Computed values

* amorphous InGaZnO4 of low density (4.75 g/cm³), Ga atom (bonded to 4 O; 3.81 Å from the defect) at interstitial H (charge -1; as a hydroxyl; nearest metals Zn at 2.4 Å, In at 2.7 Å, In at 2.8 Å, Zn at 2.9 Å and In at 2.9 Å): LAK on r²SCAN geometries (remark: such values missed their lab check; a learned potential made the glass; metals trap two of the electrons, and in HSE06 such forms are almost never as stable as charge +1; includes a lasting rearrangement of the glass) ⁷¹Ga quadrupole coupling constant (C_Q) 29.6 MHz
* amorphous InGaZnO_x (In/Ga/Zn molar ratio 3/1/2), Ga atom (bonded to 5 O; to 4 O without the defect; 2.94 Å from the defect) at interstitial H (charge +1; as a hydroxyl; nearest metals In at 2.6 Å, In at 2.6 Å, In at 2.7 Å, Ga at 2.8 Å and Ga at 2.9 Å): LAK on r²SCAN geometries (remark: such values missed their lab check; a learned potential made the glass) ⁷¹Ga quadrupole coupling constant (C_Q) -6.0 MHz
* amorphous InGaZnO_x (In/Ga/Zn molar ratio 1/3/2), Ga atom (with a share of the trapped electrons; neighbours O at 1.85, 1.89 and 1.97 Å; nearest metal In at 2.64 Å; 1.71 Å from the defect) at an O vacancy (charge 0; the missing O was bonded to 3 In and 1 Ga; nearest metals Ga at 1.7 Å, In at 2.2 Å, In at 2.5 Å, In at 2.6 Å and Zn at 3.1 Å): r2SCAN meta-GGA (remark: such values missed their lab check; a learned potential made the glass; the sign means little, as η is near 1) ⁷¹Ga quadrupole coupling constant (C_Q) -23.6 MHz, quadrupolar asymmetry parameter η$_{Q}$ 1
* Ga$_{2}$O$_{3}$ (amorphous), Ga atom (bonded to 4 O; 3.20 Å from the defect) at interstitial H (charge -1; as H on metal; nearest metals Ga at 1.6 Å, Ga at 2.0 Å, Ga at 2.7 Å, Ga at 2.8 Å and Ga at 3.2 Å): r2SCAN meta-GGA (remark: such values missed their lab check; a learned potential made the glass; usually not the lowest form at this charge) ⁷¹Ga quadrupole coupling constant (C_Q) 17.1 MHz, quadrupolar asymmetry parameter η$_{Q}$ 0.35
* amorphous In-Ga oxide (In:Ga = 1:1), Ga atom (bonded to 5 O; 3.29 Å from the defect) at interstitial H (charge +1; as a hydroxyl; nearest metals Ga at 2.4 Å, In at 2.6 Å, Ga at 2.9 Å, In at 3.0 Å and In at 3.2 Å): LAK on r²SCAN geometries (remark: such values missed their lab check; a learned potential made the glass) ⁷¹Ga quadrupole coupling constant (C_Q) -19.8 MHz
* amorphous In-Ga-Zn oxide (In:Ga:Zn = 1:2:1), Ga atom (bonded to 5 O at 1.90 to 2.02 Å), defect-free, quenched sample 4: r2SCAN meta-GGA (remark: such values missed their lab check; a learned potential made the glass) ⁷¹Ga quadrupole coupling constant (C_Q) -13.8 MHz, quadrupolar asymmetry parameter η$_{Q}$ 0.86
* amorphous InGaZnO_x (In/Ga/Zn molar ratio 3/2/1), Ga atom (bonded to 5 O; to 6 O without the defect; 2.83 Å from the defect) at interstitial H (charge -1; as H on metal; nearest metals Ga at 1.8 Å, In at 2.0 Å, Zn at 2.4 Å, In at 2.5 Å and Ga at 2.8 Å): LAK on r²SCAN geometries (remark: such values missed their lab check; a learned potential made the glass; usually not the lowest form at this charge; includes a lasting rearrangement of the glass) ⁷¹Ga quadrupole coupling constant (C_Q) 17.3 MHz
* amorphous In-Ga-Zn oxide (In:Ga:Zn = 1:1:4), Ga atom (bonded to 4 O; 3.76 Å from the defect) at an O vacancy holding one H (charge +1; as H on metal; the missing O was bonded to 1 In, 1 Ga and 1 Zn; nearest metals In at 1.8 Å, Zn at 2.5 Å, Ga at 2.6 Å, In at 3.2 Å and Zn at 3.4 Å): r2SCAN meta-GGA (remark: such values missed their lab check; a learned potential made the glass) ⁷¹Ga quadrupole coupling constant (C_Q) 15.8 MHz, quadrupolar asymmetry parameter η$_{Q}$ 0.44
* amorphous InGaZnO_x (In/Ga/Zn molar ratio 2/1/1), Ga atom (bonded to 4 O; 2.95 Å from the defect) at interstitial H (charge -1; as a hydroxyl; nearest metals In at 2.7 Å, In at 2.8 Å, In at 2.9 Å, Ga at 2.9 Å and Ga at 2.9 Å): LAK on r²SCAN geometries (remark: such values missed their lab check; a learned potential made the glass; metals trap two of the electrons, and in HSE06 such forms are almost never as stable as charge +1; includes a lasting rearrangement of the glass) ⁷¹Ga quadrupole coupling constant (C_Q) 13.0 MHz
* amorphous InGaZnO_x (In/Ga/Zn molar ratio 3/1/1), Ga atom (bonded to 5 O at 1.90 to 2.05 Å), quenched, defect-free, sample ID 1: LAK on r²SCAN geometries (remark: such values missed their lab check; a learned potential made the glass) ⁷¹Ga quadrupole coupling constant (C_Q) 16.2 MHz
* Ga-Zn-O in the amorphous phase (Ga:Zn at. ratio 5:1), Ga atom (bonded to 4 O; 3.07 Å from the defect) at interstitial H (charge -1; as H on metal; nearest metals Ga at 1.7 Å, Ga at 2.0 Å, Ga at 2.5 Å, Zn at 2.9 Å and Ga at 3.1 Å): HSE06 on r²SCAN geometries (remark: such values missed their lab check; a learned potential made the glass; usually not the lowest form at this charge) ⁷¹Ga quadrupole coupling constant (C_Q) 27.6 MHz
* amorphous In-Ga-Zn oxide (In:Ga:Zn = 2:1:2), Ga atom (bonded to 4 O; 2.65 Å from the defect) at interstitial H (charge +1; as a hydroxyl; nearest metals Ga at 2.3 Å, Zn at 2.5 Å, In at 2.5 Å, Ga at 2.6 Å and Zn at 2.9 Å): r2SCAN meta-GGA (remark: such values missed their lab check; a learned potential made the glass) ⁷¹Ga quadrupole coupling constant (C_Q) 17.9 MHz, quadrupolar asymmetry parameter η$_{Q}$ 0.71
* amorphous InGaZnO_x (In/Ga/Zn molar ratio 2/3/1), Ga atom (bonded to 4 O at 1.82 to 1.90 Å) (the lower in coupling of 2 such), quenched, defect-free, sample ID 1: r²SCAN with semicore states (remark: such values missed their lab check; a learned potential made the glass) ⁷¹Ga quadrupole coupling constant (C_Q) 13.0 MHz